Calculated properties

| formula | case | functional | remark | result |
|---|---|---|---|---|
| interstitial H near the interface of SiO2 on the polar faces of 4H-SiC (model 3) | 5.0 Å into the 4H-SiC from interface 1, the Si face, (0001), of 4H-SiC against SiO2, bonded to 1 C + 1 Si at charge +1, bonded to 4 Si at charge -1 | HSE06 hybrid DFT | one site in one model; a metastable level; its depth differs with its charge; this method missed its lab check | transition level above valence band of 4H-SiC (0/-1) 1.16 eV; transition level below conduction band of 4H-SiC (0/-1) 1.97 eV; transition level above valence band of amorphous SiO2 (0/-1) 3.62 eV; transition level below conduction band of amorphous SiO2 (0/-1) 3.86 eV |
| interstitial H near the interface of Al2O3 on 4H-SiC(0001) | 5.2 Å into the 4H-SiC from interface 1, the Si face, (0001), of 4H-SiC against Al2O3, bonded to 1 C + 1 Si at charge +1, bonded to 4 Si at charge -1 | TASK | one site in one model; the same calculation in HSE06 missed its lab check | transition level above valence band of 4H-SiC (+1/-1) 1.45 eV |